| crystal | symmetry | case | theory | remark | energy of substitution [eV] |
|---|---|---|---|---|---|
| ordered Ta0.5Nb0.5MoC | #156 | Zr incorporated on the Ta sublattice (Zr_Ta), 1 out of 4 | PBEsol | - | -0.01 |
| iron platinum nickel nitride Fe2PtNiN | #123 | Ru incorporated on the Fe sublattice (Ru_Fe), 1 out of 12 | vdW-DF | doubtful: it includes the strain energy of another functional's geometry | 1.21 |
| ordered Fe2Ga0.5Al2.5 | #123 | Li incorporated on the Ga sublattice (Li_Ga), 1 out of 4 | PBEsol | - | -0.77 |
| ordered Ta2Ga0.5Al0.5C | #187 | B incorporated on the C sublattice (B_C), 1 out of 8 | r2SCAN+D3(BJ)-ATM+SOC | doubtful: it includes the strain energy of another functional's geometry | 0.09 |
| InSbSe2 | #166 | P incorporated on the Se sublattice (P_Se), 1 out of 14 | LDA | doubtful: it includes the strain energy of another functional's geometry | 0.66 |
| ordered Mg0.5Cd0.5Se0.25Te0.75 | #160 | vanadium incorporated on the Cd sublattice (next to 4 Te), 1 out of 8 | WC | doubtful: it includes the strain energy of another functional's geometry | 1.47 |
| Cu3SbSe4 | #121 | Ga incorporated on the Cu sublattice (Ga_Cu) (site 2 of 2), 1 out of 12 | N12 | doubtful: it includes the strain energy of another functional's geometry | -0.42 |
| As3Ga2In4N3 | #156 | Cd incorporated on the In sublattice (Cd_In) (site 4 of 4), 1 out of 16 | LDA | doubtful: it includes the strain energy of another functional's geometry | 0.19 |
| CGe7Si8 | #25 | Bi incorporated on the Si sublattice (Bi_Si) (site 4 of 6), 1 out of 16 | MS-PBEl | doubtful: it includes the strain energy of another functional's geometry | 1.66 |
| BH3Na | #2 | K incorporated on the Na sublattice (K_Na), 1 out of 12 | PBEsol | - | -0.15 |
| Ag2CdSnS4 | I-42m | Bi substituting for S, 1 in 16 | r2SCAN+D3(BJ) | - | 2.07 |
| ordered Ga0.125Al0.875P0.875As0.125 | #8 | Ge incorporated on the Al sublattice (Ge_Al) (site 1 of 7), 1 out of 14 | PBEsol | - | 1.68 |
| layered LiNbO2 | - | W incorporated on the Nb sublattice (W_Nb), 1 out of 8 | r²SCAN | doubtful | 3.61 |
| intermetallic Pt7Cu | #225 | Ga incorporated on the Cu sublattice (Ga_Cu), 1 out of 4 | PBEsol | doubtful | -1.35 |
| weissbergite (S2SbTl) | #2 | P incorporated on the S sublattice (P_S) (site 4 of 4), 1 out of 16 | N12 | doubtful: it includes the strain energy of another functional's geometry | 2.01 |
| intermetallic Pd5In | #155 | Au incorporated on the Pd sublattice (Au_Pd) (next to 2 In and 10 Pd), 1 out of 20 | PBEsol | - | -0.04 |
| intermetallic Ru2Al3 | #139 | Pt incorporated on the Ru sublattice (Pt_Ru), 1 out of 10 | r²SCAN | - | -0.88 |
| intermetallic Y2Ir3PdGa4 | #21 | Ru incorporated on the Ir sublattice (Ru_Ir) (4-fold site), 1 out of 9 | PBEsol | - | 0.62 |
| fct CoPt | - | Rh incorporated on the Pt sublattice (Rh_Pt), 1 out of 16 | PET-OMat-S (machine-learned potential) | - | 0.26 |
| calcium yttrium hafnium arsenide CaY2HfAs4 | #10 | La incorporated on the Ca sublattice (La_Ca), 1 out of 4 | HSE06 | - | -0.96 |
| C4Hf8N | #166 | O incorporated on the C sublattice (O_C) (site 1 of 2), 1 out of 8 | r2SCAN+D3(BJ)-ATM | doubtful: it includes the strain energy of another functional's geometry | -3.38 |
| 2H-NbSe2 | P63/mmc | S substituting for Se, 1 in 16 | HSE06+D3(BJ) | doubtful: it includes the strain energy of another functional's geometry | -0.68 |
| MgSc2SnO6 | R3 | Cu substituting for Mg, 1 in 4 | r2SCAN+D3(BJ) | - | 5.54 |
| S2Se6TaW3 | #187 | As incorporated on the Se sublattice (As_Se) (site 1 of 3), 1 out of 18 | r²SCAN | doubtful: it includes the strain energy of another functional's geometry | 1.74 |